Calculated properties

## Ga2AlB2As5 [Cm]
revPBE0 results
remark: doubtful: it includes the strain energy of another functional's geometry
energy relative to the Cm order with 42% unlike pairs: -5.006 meV/atom